MgCdZn$_2$S$_4$ (Cm, #8) by optB86b-vdW (remark: doubtful: it includes the strain energy of another functional's geometry) → CdZnS$_2$–MgZnS$_2$ mixing energy (Cm endmembers as reference) 1.012 meV/atom
rammelsbergite (NiAs$_2$) by PET-OMat-S (machine-learned potential) → ΔE$_f$ -0.26 eV atom⁻¹